Task: estimate the HSE06 hybrid DFT result for La3Mn2Sb3O14 (R-3m).
Answer: calculated least direct gap 2.57 eV, density 6.34 g/cm³ and energy above competing phases -21 meV/atom